crystal  space group  theory  result
Bi2SiTe4  R-3m  r2SCAN+rVV10  minimum optical vibrational frequency 19 cm-1; maximum zone-center phonon frequency with LO-TO splitting 231 cm-1
Ba2AlSbTe5  Pnma  r2SCAN+rVV10  minimum optical vibrational frequency 33 cm-1; maximum zone-center phonon frequency with LO-TO splitting 343 cm-1
CuMo2O7  C2  r2SCAN  minimum optical vibrational frequency 49 cm-1
V7SbO20  P1  r2SCAN+rVV10  minimum optical vibrational frequency 83 cm-1; maximum zone-center phonon frequency with LO-TO splitting 1011 cm-1
Ba2AuSn16  Fd-3m  r2SCAN  minimum optical vibrational frequency 32 cm-1; frequency of the highest optical mode at q = 0 neglecting LO–TO splitting 177 cm-1; frequency of Ba vibrating in phase with its periodic images 45 cm-1
CaSnTe2  Pm  r2SCAN+rVV10  minimum optical vibrational frequency 23 cm-1; maximum zone-center phonon frequency with LO-TO splitting 181 cm-1
Y5PdAu4Ga30  P4/m  r2SCAN  minimum optical vibrational frequency 18 cm-1; frequency of the highest optical mode at q = 0 neglecting LO–TO splitting 271 cm-1; frequency of Y vibrating in phase with its periodic images 69 cm-1
CsSn2I5  Cmmm  r2SCAN+rVV10  minimum optical vibrational frequency -35 cm-1; maximum zone-center phonon frequency with LO-TO splitting 141 cm-1
vanadium pentoxide  C2  r2SCAN+rVV10  minimum optical vibrational frequency -141 cm-1; maximum zone-center phonon frequency with LO-TO splitting 1053 cm-1
low quartz (silica)  -  r2SCAN  minimum optical vibrational frequency 130 cm-1; spectral width with ε′ < 0 between 770 and 1250 cm⁻¹ 151 cm-1
Pb6ZrTe8  Fm-3m  r2SCAN+rVV10  minimum optical vibrational frequency 18 cm-1; maximum zone-center phonon frequency with LO-TO splitting 157 cm-1
TiO(SeO3)  C2/c  r2SCAN+D4  minimum optical vibrational frequency 71 cm-1; maximum zone-center phonon frequency with LO-TO splitting 933 cm-1; combined spectral width of the hyperbolic regions 580 cm-1; ω_min of the polar optical modes 87 cm-1
Ba6SrNi2O9  I4mm  r2SCAN+U  minimum optical vibrational frequency 31 cm-1
Sr4CrTiV2O12  Cmmm  r2SCAN+U  minimum optical vibrational frequency -81 cm-1
Ba4NiO5  P4/nmm  r2SCAN+U  minimum optical vibrational frequency 31 cm-1
WO2(SeO3)  P21/c  r2SCAN+D4  minimum optical vibrational frequency 41 cm-1; maximum zone-center phonon frequency with LO-TO splitting 1049 cm-1; combined spectral width of the hyperbolic regions 617 cm-1; ω_min of the polar optical modes 76 cm-1
SrMn(CO3)2  P-1  r2SCAN+U  minimum optical vibrational frequency 65 cm-1
Pb3SnGe4Te8  R3m  r2SCAN+rVV10  minimum optical vibrational frequency 34 cm-1; maximum zone-center phonon frequency with LO-TO splitting 156 cm-1
Be15CrO16  P-4m2  r2SCAN+U  minimum optical vibrational frequency 36 cm-1
columbite nickel niobate  -  r2SCAN+U  minimum optical vibrational frequency 77 cm-1
Ca4CrTiV2O12  P-1  r2SCAN+U  minimum optical vibrational frequency -72 cm-1
rock-salt lead telluride  -  r2SCAN+rVV10  minimum optical vibrational frequency 32 cm-1; maximum zone-center phonon frequency with LO-TO splitting 118 cm-1
Cu6Cr3RhMo4O24  R-3  r2SCAN  minimum optical vibrational frequency 94 cm-1
Sc2Sn3Te6  C2/m  r2SCAN+rVV10  minimum optical vibrational frequency 29 cm-1; maximum zone-center phonon frequency with LO-TO splitting 209 cm-1
Na2MgMnF6  P21/c  r2SCAN+U  minimum optical vibrational frequency 69 cm-1
pyrochlore tungsten trioxide  -  r2SCAN  minimum optical vibrational frequency -174 cm-1
La2Sc2TeSe5  Amm2  r2SCAN+D4  minimum optical vibrational frequency 56 cm-1; maximum zone-center phonon frequency with LO-TO splitting 298 cm-1; combined spectral width of the hyperbolic regions 182 cm-1; ω_min of the polar optical modes 56 cm-1
stoiberite (Cu5V2O10)  -  r2SCAN+U  minimum optical vibrational frequency 35 cm-1